First-principles data

formula	symmetry	method	result
Zn2SnO3(CO3)	P1	r2SCAN+rVV10	theoretical density 5.63 g/cm3; energy above the convex hull of competing phases 69 meV atom⁻¹; E_coh per atom 4.83 eV atom⁻¹
Pb3Mg4Na4	I4/mmm, no. 139	r2SCAN meta-GGA	theoretical density 4.75 g/cm3; E_coh per atom 1.99 eV atom⁻¹; N(E_F) 0.041 per eV per atom
GeMo2N4	Fdd2, no. 43	r2SCAN meta-GGA	theoretical density 7.05 g/cm3; energy above the convex hull of competing phases 41 meV atom⁻¹; E_coh per atom 5.29 eV atom⁻¹; N(E_F) 0.18 per eV per atom
ordered Sn0.7Ge0.3	P-3, no. 147	r2SCAN meta-GGA	theoretical density 5.53 g/cm3; energy above the convex hull of competing phases 57 meV atom⁻¹; E_coh per atom 3.39 eV atom⁻¹; N(E_F) 0.15 per eV per atom